DFT results

r2SCAN+rVV10 shifted to the HSE06 gap run on Dy3S8SmTl4 in R-3m, rhombohedral finished: n_∞ = 2.59, high-frequency relative permittivity = 6.68, optical constant n at 589 nm = 2.76, birefringence in the long-wavelength limit = 0.070, birefringence Δn at 589 nm = 0.088, absorption threshold for vertical transitions at α = 1 μm⁻¹ = 3.19 eV